First-principles data

Task: estimate the TM result for Pt2Zn4GaSi [#174].
Answer: density of states within about 0.4 eV of the Fermi energy 0.161 states/eV per atom

Q: What does MS-B86bl give for SrCaNi8Sn4 [#97] (biaxially strained by +2.4% in the (110) plane, cell otherwise fixed)?
A: The calculated band-gap energy is 0.0 eV.

Task: estimate the SCAN result for NaRuFeP2 [#119].
Answer: volume 14 Å³/atom

Task: estimate the PET-OMat-S (machine-learned potential) result for Ge6SSe4Te [#156].
Answer: polycrystalline shear modulus in the Voigt-Reuss-Hill approximation 19.32 GPa, Young's modulus (Voigt–Reuss–Hill average) 48.62 GPa, single-crystal elastic constant C11 78.17 GPa, single-crystal elastic constant C12 23.87 GPa, single-crystal elastic constant C13 24.70 GPa and single-crystal elastic constant C33 31.28 GPa

Task: estimate the HSE06 hybrid DFT result for HgCd3Se2Te2 [R3m] (-1% biaxial strain in the (10-10) plane).
Answer: strain perpendicular to the (10-10) plane 0.990 %

Q: What does r²SCAN+D3(BJ) give for BaLi4P2 [#65]?
A: The volume is 20 Å³/atom.

Q: What does DFT (PBEsol) give for Na2InFeO4 [P2/m]?
A: The heat of formation is -1.5 eV per atom.

Q: What does r2SCAN meta-GGA give for LaRu2GeSi [#107] (+0.75% isotropic strain within the (001) plane)?
A: The volume is 18 Å³/atom.

Task: estimate the DFT (PBEsol) result for HfMo2VO8 [C222] (remark: not the ground state; doubtful: the cell isn't fully relaxed).
Answer: density of states within about 0.4 eV of the Fermi energy 0.873 states/eV per atom, DOS spin polarization near E_F 15.65 % and highest spin moment of any atom 1.028 Bohr magnetons

Task: estimate the r2SCAN meta-GGA result for KRbCd2Ir2Cl12 [#5] ([100] axis strained uniaxially by +1%).
Answer: maximum first-shell Rb–neighbour separation r_max 3.259 Å

Q: What does HSE06 hybrid DFT give for Ba2PbBi2 [Cmc21]?
A: The calculated band-gap energy is 0.4 eV.

Task: estimate the HSE06 hybrid DFT result for Zn3InAlS6 [#146].
Answer: heat of formation -0.9 eV per atom

Task: estimate the DFT (PBEsol) result for MgY2Se4 [#40] (remark: doubtful).
Answer: volume 32 Å³/atom

Q: What does r²SCAN+rVV10+SOC give for FeBr3 [R-3] (at 2 GPa)?
A: The calculated smallest valence-to-conduction band gap at the same k-point is 0.905 eV.

Task: estimate the optPBE-vdW result for InGaSe2 [#123].
Answer: bulk elastic modulus 49 GPa

Q: What does r²SCAN-L give for WAlO4 [#65] ([010] axis strained uniaxially by -1.5%)?
A: The calculated band-gap energy is 0.0 eV.